Calculated properties

| Compound | System | Functional | Remark | Characteristic distance from Si to its nearest Si neighbour [Å] | Typical Si–Ni distance (closest Ni to each Si) [Å] | Characteristic distance from Ni to its nearest Ni neighbour [Å] |
|---|---|---|---|---|---|---|
| amorphous Ni<sub>3</sub>Si (a-Ni<sub>3</sub>Si) | melt-quenched, collinear ferromagnetic initialisation | GGA-PBEsol | one sample is partly crystalline; a learned potential made the glass | 2.90 | 2.23 | 2.39 |